DFT results

Formula & Symmetry & Case & Method & net magnetic moment μ [μB per atom] \\
\hline
barium iridium palladium oxide BaIrPdO6 & P312 & biaxially strained by -1.6% in the (0001) plane & LAK & 0.33 \\